DFT results

Formula, Space group, Case, Theory, Longest As–X distance (X = first-shell neighbor) [Å], Perpendicular strain ε⊥ along the (001) normal [%]
monoclinic Tl3AsSe2S, #8, +2.25% biaxial strain in the (001) plane, PBEsol, 2.427, -2.277